Simulation summary

Sc4Mg3Zn (P4/mmm); r2SCAN (remark: the magnetic order is undecided); magnetic moment: 0.00 μB per atom
YScZn (Pnma); r²SCAN+rVV10; magnetic moment: 0.00 μB per atom
foordite (Nb2SnO6); r²SCANh; magnetic moment: 0.00 μB per atom
Nb3Re2C (niobium rhenium carbide) (#213); r2SCAN; magnetic moment: 0.00 μB per atom